{"compound": "Mn₇Fe", "space_group": "No. 229", "method": "r2SCAN", "magnetic moment [μB per atom]": 0.61}
{"compound": "Rb₂TiTe₂Se", "space_group": "No. 2", "method": "r2SCAN+rVV10", "magnetic moment [μB per atom]": 0.00}
{"compound": "Ag₂ZnIn₂S₅", "space_group": "No. 20", "method": "r2SCAN+rVV10", "magnetic moment [μB per atom]": 0.00}
{"compound": "Li₂BaSe₂", "space_group": "No. 164", "method": "r2SCAN", "magnetic moment [μB per atom]": 0.00}
{"compound": "Sr3B2S6", "space_group": "C2/c", "method": "r2SCANh", "magnetic moment [μB per atom]": 0.00}
{"compound": "Bi3InTe4", "space_group": "Pm", "method": "r2SCAN+rVV10", "magnetic moment [μB per atom]": 0.00}
{"compound": "CeIn₃", "space_group": "No. 221", "method": "r2SCAN", "magnetic moment [μB per atom]": 0.00}
{"compound": "SrSn₃Se₄", "space_group": "No. 6", "method": "r2SCAN+rVV10", "magnetic moment [μB per atom]": 0.00}